{"formula": "Sc3NbN4", "sg": "Cmmm", "xc": "vdW-DF3-opt1", "density of states within about 0.2 eV of the Fermi level [states/eV per atom]": 0.245}
{"formula": "CdGa4Sb4Te", "sg": "R3m", "xc": "DFT (PBEsol)", "bulk modulus [GPa]": 49}
{"formula": "BaCaTiSe4", "sg": "P4/nbm", "xc": "r2SCAN meta-GGA", "electron effective mass [electron masses]": 1.39}
{"formula": "LaAg2Pt3", "sg": "Cmmm", "case": "on the lattice of LaRh2Pt3", "xc": "r2SCAN meta-GGA", "mean distance to the nearest neighbour [Å]": 2.715, "mean distance from the Ag site to its 8 nearest neighbours [Å]": 2.685}